Computed values

Crystal, Case, Theory, Remark, Result
decomposition of CH3CH2OH* to CH3CH2O* + H* over Ru(0001) in the presence of coadsorbed cyclopentadienyl (Cp) at 1.9 nm⁻², 1.59 nm² cell, harmonic transition-state theory on rev-vdW-DF2, this method missed its lab check on clean surfaces' barriers; any barrier to entering the layer is left out, "log₁₀ of the reaction probability per gas-surface collision at 300 °C, without blocking by the layer -0.9"
the reaction HCOOH* → HCO* + OH* on Rh(111) precovered with 6.0 CO per nm², 1.01 nm² cell, harmonic transition-state theory on rev-vdW-DF2, "this method missed its lab check on clean surfaces' barriers; the barrier may be too high, as the path starts above the reactants' lowest state; any barrier to entering the layer is left out", "log₁₀ of the reaction probability per gas-surface collision at 300 °C, without blocking by the layer -2.5"
reaction Co(EtCp)2* → Co(cyclo[C(CHCH3)CHCHCHCH])(EtCp)* + H* on Al/Co-terminated CoAl(110) precovered with 1.9 CH3CH(CH2)CH3 per nm², 1.6 nm² cell, harmonic transition-state theory on r²SCAN+rVV10//rev-vdW-DF2, "the same calculation in rev-vdW-DF2 missed its lab check on clean surfaces' barriers; the program warned about an electronic state; any barrier to entering the layer is left out; the slab's lower magnetic state isn't used; may be too fast, as any rise to the separated fragments isn't counted", "log₁₀ of the reaction probability per gas-surface collision at 300 °C, without blocking by the layer -0.1"
the reaction MoOCl4* → MoCl4* + O* on Mo(110) precovered with 5.3 Cl per nm², 1.12 nm² cell, harmonic transition-state theory on optB88-vdW//rev-vdW-DF2, "the same calculation in rev-vdW-DF2 missed its lab check on clean surfaces' barriers; the saddle has no imaginary mode on a rigid slab; the layer rearranges into a higher form than its reference, and a lower one may exist; the barrier may be too low, as DFT didn't follow the whole path", "log₁₀ of the reaction probability per gas-surface collision at 300 °C, without blocking by the layer 0.0"
"MoCl5* → MoCl4* + Cl* on Mo-precovered, Si-terminated tetragonal MoSi2(112) (19.4 Mo/nm²)", 1.24 nm² cell, harmonic transition-state theory on optB88-vdW//rev-vdW-DF2, "the same calculation in rev-vdW-DF2 missed its lab check on clean surfaces' barriers; the saddle has no imaginary mode on a rigid slab; may be too fast, as any rise to the separated fragments isn't counted; further bonds break past the saddle", log10 of the reactive sticking probability at 300 °C 0.0
HCHO* → HCO* + H* on Ir(111) precovered with 3.9 CH/nm², 1.03 nm² cell, harmonic transition-state theory on optB88-vdW//rev-vdW-DF2, the same calculation in rev-vdW-DF2 missed its lab check on clean surfaces' barriers; any barrier to entering the layer is left out; the saddle is mainly another motion than the bond's breaking, "log₁₀ of the reaction probability per gas-surface collision at 300 °C, without blocking by the layer -0.1"
"Ni(CO)4(ads) → Ni(CO)3(ads) + CO(ads) on NiAl(110) (Al/Ni termination, Al precoverage 12.8 nm⁻²)", 0.94 nm² cell, harmonic transition-state theory on optB88-vdW//rev-vdW-DF2, "the same calculation in rev-vdW-DF2 missed its lab check on clean surfaces' barriers; the saddle has no imaginary mode on a rigid slab; the surface itself rearranges; may be too fast, as any rise to the separated fragments isn't counted", log10 of the reactive sticking probability at 300 °C -2.9
reaction AlH3(N(CH3)3)* → AlH2(N(CH3)3)* + H* on Al-terminated θ-CuAl2(001) precovered with 2.2 acac per nm², "1.83 nm² cell, acac: acetylacetonate", harmonic transition-state theory on RPBE//rev-vdW-DF2, "the layer has a lower arrangement that the search missed; the barrier may be too high, as the path starts above the reactants' lowest state; the layer rearranges into a higher form than its reference, and a lower one may exist; may be too fast, as any rise to the separated fragments isn't counted", "log₁₀ of the reaction probability per gas-surface collision at 300 °C, without blocking by the layer -15.2"